DFT results

The (010) surface of MgCdZn2S4 (Pc) was studied in DFT (r2SCAN), where its surface energy equals 0.47 J/m².